Simulation summary

Task: estimate the r2SCAN result for L12 TiAl3 [Pm-3m] (+3% shear strain between [110] and [001]).
Answer: electronic density of states near the Fermi level (within about 0.2 eV) 0.552 states/eV per atom, Fermi velocity averaged over the Fermi surface 5.348 10⁵ m/s, elastic strain energy 3.850 meV atom⁻¹ and τ 2.675 GPa

Task: estimate the mBEEF result for Ta3Nb4 [I4/mmm] (-0.75% biaxial strain in the (110) plane).
Answer: electronic density of states near the Fermi level (within about 0.2 eV) 1.490 states/eV per atom

Q: What does PBEsol give for TiCo2Ga [Fm-3m] (+3% biaxial strain in the (001) plane)?
A: The electronic density of states near the Fermi level (within about 0.2 eV) is 0.586 states/eV per atom, the Fermi velocity averaged over the Fermi surface is 2.379 10⁵ m/s, the DOS spin polarization near EF is 33.72 %, the largest atomic spin magnetic moment is 0.536 Bohr magnetons, the elastic strain energy is 16.25 meV atom⁻¹ and the average in-plane normal stress (+ tensile, − compressive) is 7.109 GPa.

Task: estimate the LDA result for HfZrNbTe6 [P3m1] (+0.8% biaxial strain in the (0001) plane).
Answer: electronic density of states near the Fermi level (within about 0.2 eV) 0.500 states/eV per atom

Task: estimate the optB88-vdW result for CaLa₂Ir [No. 160].
Answer: electronic density of states near the Fermi level (within about 0.2 eV) 1.104 states/eV per atom and Fermi velocity averaged over the Fermi surface 2.864 10⁵ m/s

Q: What does PBEsol give for MgSn₄Se₅ [No. 166] (+1% biaxial strain parallel to (0001), zero out-of-plane strain)?
A: The electronic density of states near the Fermi level (within about 0.2 eV) is 0.027 states/eV per atom, the elastic strain energy is 1.902 meV atom⁻¹ and the average in-plane normal stress (+ tensile, − compressive) is 1.209 GPa.

Task: estimate the HISS result for Mg₂ScSn [No. 123] (at 4 gigapascals).
Answer: electronic density of states near the Fermi level (within about 0.2 eV) 0.270 states/eV per atom and Fermi velocity averaged over the Fermi surface 8.546 10⁵ m/s

Q: What does r2SCAN give for dicobalt nitride [No. 58]?
A: The electronic density of states near the Fermi level (within about 0.2 eV) is 0.792 states/eV per atom.